Computed values

triclinic TeSe (space group P1, no. 1), Br_Se defect, 1a site at (0.5, 0.23, 0.68) by r2SCAN+rVV10 with HSE06 band edges (remark: further charges may be stable) => number of unpaired electrons in the +1 charge state 0.00, number of unpaired electrons in the 0 charge state 1
hexagonal Ga2S3 (space group P61), P on S's site, site 6a at 0.0 0.35 0.87 by r2SCAN with HSE06 band edges => number of unpaired electrons in the +1 charge state 0.00, number of unpaired electrons in the 0 charge state 1, number of unpaired electrons in the -1 charge state 0.00